* Mo1 Se4 Sn1 in Imm2, #44, at the lattice parameters of ZrSnSe4: HSE06 calculated band gap E_g 0.4 eV
* In3 S4 in Cmmm, #65, ε_[010] = -1%, uniaxial: BEEF-vdW calculated band gap E_g 0.0 eV